First-principles data

LDA predicts that BiAs₃S₆ [Pmc2₁, #26] has an electron effective mass of 0.42 m_e. AM05 predicts that AlKRbF₅ [Pmmm, #47] has an electron effective mass of 0.59 m_e. vdW-DF2 gives NaKSbH [P3m1, #156] an electron effective mass of 0.19 m_e. LDA predicts that LiCuZnSnS2Se2 [P1] has an electron effective mass of 0.11 m_e. r²SCAN predicts that CsRbH2S2 [Pm] has an electron effective mass of 0.41 m_e. GGA-PBEsol predicts that Bi₂Mg₂RbK [P4mm, #99] has an electron effective mass of 0.06 m_e. LDA predicts that ScGaGe₂O₇ [C2, #5] has an electron effective mass of 0.37 m_e. r²SCAN predicts that VKOBr₃Cl [P1, #1] (remark: doubtful) has an electron effective mass of 3.28 m_e. GGA-PBEsol predicts that Zn₂CdBeS₄ [Cm, #8] has an electron effective mass of 0.20 m_e. LDA gives Al₅In₂As₆P [R3m, #160] an electron effective mass of 0.09 m_e. GGA-PBEsol gives SnMgBeSiP₄ [I4̄, #82] an electron effective mass of 0.29 m_e. LDA gives ordered MgS₀.₂Se₀.₈ [Immm, #71] (remark: doubtful) an electron effective mass of 0.29 m_e. r²SCAN predicts that Sc₃Cd₃P₃SeS₂ [Cm, #8] (remark: doubtful) has an electron effective mass of 0.59 m_e. HISS predicts that Na3TaS4 [I-42m] has an electron effective mass of 1.00 m_e. WC predicts that IrNaSe₂ [R3̄m, #166] has an electron effective mass of 0.27 m_e. mBEEF gives HfRb₂Cl₂I₄ [C2/m, #12] (remark: doubtful) an electron effective mass of 1.80 m_e.